First-principles data

Q: What does HSE06 with spin–orbit coupling give for HgGeSe in Pmn2_1?
A: The Seebeck coefficient along a at zero doping and T = 300 K is -621 uV/K, the Seebeck coefficient along a at zero doping and T = 600 K is -362 uV/K, the Seebeck coefficient along a at zero doping and T = 900 K is -272 uV/K, the b-axis Seebeck coefficient α_b (undoped, T = 300 K) is 40 uV/K, the b-axis Seebeck coefficient α_b (undoped, T = 600 K) is 55 uV/K and the b-axis Seebeck coefficient α_b (undoped, T = 900 K) is 48 uV/K.

Task: estimate the HSE06 with spin–orbit coupling result for In4GeS3 in I4/mmm.
Answer: Seebeck coefficient along a at zero doping and T = 300 K -1 uV/K, Seebeck coefficient along a at zero doping and T = 600 K -3 uV/K, Seebeck coefficient along a at zero doping and T = 900 K -4 uV/K, Seebeck coefficient S_c of the undoped material at 300 K -6 uV/K, Seebeck coefficient S_c of the undoped material at 600 K -13 uV/K and Seebeck coefficient S_c of the undoped material at 900 K -19 uV/K

Q: What does r2SCAN with spin–orbit coupling give for K5AuP2 in P63/mmc (remark: The undoped crystal's own electrons and holes change the coefficient by 10 μV/K or more up to 10¹⁸ per cm³ at 600 K and up to 10¹⁹ at 900 K, and the second set's often at heavier doping and lower temperature too. Those values, of which some even have their sign reversed, hang on the gap, and on giving electrons and holes the same relaxation time. r2SCAN usually makes a gap too narrow. HSE06 gives these bands a gap of 1.23 eV)?
A: The undoped Seebeck coefficient at 600 K is -635 uV/K and the undoped Seebeck coefficient at 900 K is -448 uV/K.

Task: estimate the r2SCAN with spin–orbit coupling result for WMoSe4 in Cmm2 (remark: The undoped crystal's own electrons and holes change the coefficient by 10 μV/K or more up to 10¹⁸ per cm³ at 900 K, and the second set's often at heavier doping and lower temperature too. Those values hang on the gap, and on giving electrons and holes the same relaxation time. r2SCAN usually makes a gap too narrow. HSE06 gives these bands a gap of 1.43 eV).
Answer: undoped Seebeck coefficient at 600 K -125 uV/K and undoped Seebeck coefficient at 900 K -71 uV/K

Task: estimate the HSE06 with spin–orbit coupling result for ZnSnAsP in Cc.
Answer: undoped Seebeck coefficient at 600 K -614 uV/K and undoped Seebeck coefficient at 900 K -383 uV/K

Q: What does HSE06 with spin–orbit coupling give for antiperovskite Rb3OBr?
A: The undoped Seebeck coefficient at 900 K is -473 uV/K.

Task: estimate the HSE06 with spin–orbit coupling result for Ag2GeO3 (silver metagermanate) in P2_12_12_1.
Answer: undoped Seebeck coefficient at 900 K -617 uV/K

Task: estimate the r2SCAN with spin–orbit coupling result for ZnInGaSe4 in I-4.
Answer: undoped Seebeck coefficient at 900 K -586 uV/K

Q: What does HSE06 with spin–orbit coupling give for Bi3SbTe6 in R-3m?
A: The undoped Seebeck coefficient at 300 K is 65 uV/K, the undoped Seebeck coefficient at 600 K is 25 uV/K and the undoped Seebeck coefficient at 900 K is 8 uV/K.

Task: estimate the r2SCAN with spin–orbit coupling result for In2S (diindium sulfide) in P31m (remark: The undoped crystal's own electrons and holes change the coefficient by 10 μV/K or more up to 10²⁰ per cm³ at 300 K, up to 10²⁰ at 600 K and up to 10²¹ at 900 K, and the second set's often at heavier doping and lower temperature too. Those values hang on the overlap, and on giving electrons and holes the same relaxation time. r2SCAN can close a real gap. HSE06 gives these bands no gap).
Answer: Seebeck coefficient along a at zero doping and T = 300 K 66 uV/K, Seebeck coefficient along a at zero doping and T = 600 K 74 uV/K, Seebeck coefficient along a at zero doping and T = 900 K 67 uV/K, Seebeck coefficient S_c of the undoped material at 300 K 9 uV/K, Seebeck coefficient S_c of the undoped material at 600 K -5 uV/K and Seebeck coefficient S_c of the undoped material at 900 K -16 uV/K

Task: estimate the HSE06 with spin–orbit coupling result for K5Te3 in I4/m.
Answer: undoped Seebeck coefficient at 600 K -636 uV/K and undoped Seebeck coefficient at 900 K -431 uV/K

Task: estimate the r2SCAN with spin–orbit coupling result for LaMgSn2 in I-42m (remark: The undoped crystal's own electrons and holes change the coefficient by 10 μV/K or more up to 10²¹ per cm³ at 300 K, up to 10²¹ at 600 K and up to 10²¹ at 900 K, and the second set's often at heavier doping and lower temperature too. Those values hang on the overlap, and on giving electrons and holes the same relaxation time. r2SCAN can close a real gap. HSE06 gives these bands no gap).
Answer: Seebeck coefficient along a at zero doping and T = 300 K 5 uV/K, Seebeck coefficient along a at zero doping and T = 600 K 12 uV/K, Seebeck coefficient along a at zero doping and T = 900 K 22 uV/K, Seebeck coefficient S_c of the undoped material at 300 K 0 uV/K, Seebeck coefficient S_c of the undoped material at 600 K -3 uV/K and Seebeck coefficient S_c of the undoped material at 900 K 0 uV/K